{"compound": "Al/Al(111), single adatom at an A-type step with alternating Al and Co edge atoms", "method": "GGA-PBEsol", "remark": "the same calculation in r2SCAN+rVV10 missed its lab check on barriers; a lower route may have been missed; the adatom is metastable, as it's lower once it enters or rearranges the surface; it may sink or react before it hops; the clean slab's structure differs between functionals; the added element's arrangement is assumed", "barrier for descending the step by a hop, from its upper edge [eV]": 0.430, "barrier for descending the step by exchange, from its upper edge [eV]": 0.451}